Calculated properties

## Hf₀.₅Zr₀.₅O₂:Lu (Pca2₁, 6.25% cation-site substitution, 1.56% of O sites vacant for charge balance), clamped to the polar phase's (111) plane at 0% biaxial strain, in its own lowest orientation, one quasi-random Hf15Zr15Lu2O63 cell
r2SCAN+rVV10 results
average QTAIM atomic charge of Lu: 2.21 e
average QTAIM atomic charge of Hf: 2.73 e
average QTAIM atomic charge of Zr: 2.69 e
average QTAIM atomic charge of O: -1.36 e